PET-OMat-S (machine-learned potential) run on rhombohedral MgScCuAg3 [#160] finished: energy of formation = -0.1 eV per atom
r²SCAN run on Mg3HgO4 [P-6m2] finished: energy of formation = -2.1 eV per atom
PBEsol run on tetragonal RuCuAl [#129] finished: energy of formation = -0.3 eV per atom
r²SCAN run on rhombohedral Li3MoO3F3 [#146] finished: energy of formation = -2.7 eV per atom
r2SCAN+rVV10 run on orthorhombic ZrGeS3Se [#36] finished: energy of formation = -1.1 eV per atom
r2SCAN-L run on tetragonal ZnFeSb [#129] (remark: doubtful: it includes the strain energy of another functional's geometry) finished: energy of formation = 0.1 eV per atom
r²SCAN run on monoclinic ordered SnSe1.5S0.5 [#5] finished: energy of formation = -0.4 eV per atom
HSE06 run on monoclinic ordered In1.5Al0.5NAs [#8] finished: energy of formation = -0.1 eV per atom
PBEsol run on tetragonal LaY2HfO [#123] finished: energy of formation = -1.1 eV per atom
RPA@PBEsol run on TiPd [P4/mmm] (remark: doubtful: it includes the strain energy of another functional's geometry) finished: energy of formation = -0.5 eV per atom
LDA run on tetragonal Cu2GaAsSe4 [#121] finished: energy of formation = -0.2 eV per atom
mBEEF run on WTi4C5 [P-6m2] (remark: doubtful: it includes the strain energy of another functional's geometry) finished: energy of formation = -0.2 eV per atom